{"compound": "gaseous CO(OH)2⁺", "system": "doublet, cation of: carbonic acid", "method": "ωB97X-D3(BJ)", "lowest OH Hirshfeld group charge [e]": 0.24, "most positive Hirshfeld charge on a single OH group [e]": 0.25, "Hirshfeld charge of the carbon atom [e]": 0.39, "Hirshfeld atomic charge of the O with no bonds to H [e]": 0.13, "Hirshfeld spin population per OH group (minimum value)": 0.02, "maximum Hirshfeld spin population on a single OH group": 0.06}